* free-standing (111) slab of monoclinic (P21/c) HfO$_2$ with 5 cation layers, NH groups replacing surface oxygen one for one, 2 per 49 Å² on each face: one-shot HSE06 on r2SCAN+rVV10 orbitals and geometries (remark: not checked against measurements; sensitive to the arrangement of H; the k-mesh can miss a band edge) electron affinity (from the bulk band edge, mean of both faces) 1.32 eV